Simulation summary

Within PET-OMAD-S (machine-learned potential), W2RuSe4 (space group No. 2) is found to have a ΔHf of -0.43 eV per atom.

Within vdW-DF-C09, lutetium replacing lanthanum (Lu_{La}) (12-fold site) in La4O (space group No. 166) (site fraction 1/28) is found to have a N(E) within ~0.4 eV of EF of 1.021 states/eV per atom.

Within r²SCAN+D3(BJ), arsenic replacing tellurium (As_{Te}) (site 1 of 4) in WMoTe4 (space group No. 31) (dopant: As, 12.5%) is found to have a unit cell dimension a of 3.479 Å, a lattice constant b of 6.318 Å, a cell length c of 13.63 Å, a ⟨dNN⟩ (dopant site, 3-fold coordination) of 2.642 Å and an atomic volume change ΔΩ/Ω0 of -3.854 %.

Within LC-ωPBE, a neutral F interstitial in SrCuNiF6 (space group C2) (27-atom cell) is found to have a theoretical gap between the highest occupied and lowest unoccupied levels of 6.313 eV, a total spin magnetic moment of the cell of 10 μ_B and a maximum local spin moment of 1.784 μ_B.

Within DFT (r2SCAN), a neutral Nb-on-Mo antisite in TiNbMo2N4 (space group P-6m2) (32-atom cell, from the pure elements) (remark: doubtful: it includes the strain energy of another functional's geometry) is found to have a formation enthalpy of -1.25 eV.

Within hybrid DFT (HSE06), Zn2V3O8 (space group No. 12) (remark: doubtful) is found to have a theoretical largest Eg near the Fermi energy of 1.832 eV.

The (11-20) surface of AgCu3 (space group R-3m) (6.6 Å film) was studied in DFT-PBEsol, where its E_vac − EF equals 4.40 eV.

A neutral interstitial lithium atom (Li_{i}) in Sc2CrH6 (space group No. 225) (36-atom cell, chemical potentials of the pure elements) was studied in SevenNet-l3i5 (machine-learned potential), where its formation enthalpy equals -0.25 eV.

Within DFT-PBEsol, a neutral missing strontium atom (v_{Sr}) in SrSnO3 (strontium stannate) (space group No. 11) (periodic cell with 30 atoms) is found to have a total spin magnetic moment of the cell of 2 μ_B and a maximum local spin moment of 0.395 μ_B.

CrTiTaC3 (space group No. 8) was studied in DFT-PBEsol, where its unit cell dimension a equals 15.36 Å, its lattice constant b equals 3.070 Å and its cell length c equals 5.268 Å.

Ti2VC (space group No. 194) was studied in HSE03 (remark: doubtful: the cell's symmetry or starting geometry may have kept it from a lower structure), where its N(E) within ~0.4 eV of EF equals 0.770 states/eV per atom.

Within SOGGA, the (110) facet of UCo (space group No. 199) (film thickness 4.4 Å) (remark: doubtful: it includes the strain energy of another functional's geometry) is found to have a specific surface energy of 2.42 J/m2.

A neutral missing magnesium atom (v_{Mg}) in MgSe2 (space group No. 58) (periodic cell with 24 atoms) was studied in DFT (r2SCAN) (remark: doubtful: the moment doesn't fit the electron count, so bands are partly filled on this k-mesh), where its total spin magnetic moment of the cell equals 0.690 μ_B and its maximum local spin moment equals 0.071 μ_B.

The (100) facet of YPt5Al2 (space group No. 139) (film thickness 8.1 Å) was studied in optB88-vdW, where its E_vac − EF equals 4.60 eV.

The (110) surface of CsBr2 (space group I4/mmm) (6.9 Å film) was studied in hybrid DFT (HSE06), where its IP equals 6.30 eV.

Within DFT (r2SCAN), a neutral missing rubidium atom (v_{Rb}) (4-fold site) in Rb3PtO4 (space group No. 139) (periodic cell with 32 atoms) is found to have an average outward displacement of the defect's nearest neighbors of 0.023 Å and a largest displacement of a host atom of 0.153 Å.

Within DFT (LDA), the (100) facet of NiCu2Al (space group No. 119) (film thickness 5.4 Å) is found to have a specific surface energy of 2.44 J/m2.

Within HSEsol, Hf3ZrSe3Te5 (space group No. 156) is found to have a N(E) within ~0.4 eV of EF of 0.112 states/eV per atom.

The (010) facet of GaO (gallium monoxide) (space group No. 71) (film thickness 4.0 Å) was studied in SevenNet-l3i5 (machine-learned potential), where its specific surface energy equals 0.25 J/m2.

Within DFT (r2SCAN), a neutral missing carbon atom (v_{C}) (next to 3 Nb and 3 Y) in Y2Nb2C3 (space group No. 2) (periodic cell with 35 atoms) is found to have a N(E) within ~0.4 eV of EF of 0.469 states/eV per atom.

Ti2CrRh2CoAl2 (space group No. 115) was studied in DFT-PBEsol (remark: doubtful: the average over energy may be far from the value at the Fermi level itself, and can even change the other way), where its spin polarisation near the Fermi level equals -68.03 %.

Within r²SCAN+rVV10, MoBr4 (molybdenum tetrabromide) (space group No. 12) is found to have a unit cell dimension a of 12.20 Å, a lattice constant b of 6.928 Å and a cell length c of 8.612 Å.

Magnesium replacing nickel (Mg_{Ni}) in NiSi (nickel monosilicide) (space group No. 59) (site fraction 1/16) was studied in DFT (r2SCAN), where its N(E) within ~0.4 eV of EF equals 0.326 states/eV per atom.

Within PBEsol+DMFT, germanium replacing silicon (Ge_{Si}) in CaMnFeSi2 (space group No. 119) (dopant: Ge, 10%) is found to have a max. long-lived d moment (PM state) of 2.383 μ_B and a largest instantaneous d-shell moment m_inst of 2.857 μ_B.